Calculated properties

| formula | space group | functional | cell efficiency in sunlight [%] | fill factor in sunlight [%] | short-circuit current per watt in sunlight [mA/W] | open-circuit voltage in sunlight [V] |
|---|---|---|---|---|---|---|
| In₃Te₄Br | Cm | a photovoltaic cell's simulation (drift-diffusion, with HSE06's gap and AMSET on r2SCAN's bands) | 11.2 | 67 | 330 | 0.51 |
| AgZn₂InSe₄ | I4̄2m | a photovoltaic cell's simulation (drift-diffusion, with HSE06's gap and AMSET on r2SCAN's bands) | 19.1 | 78 | 298 | 0.82 |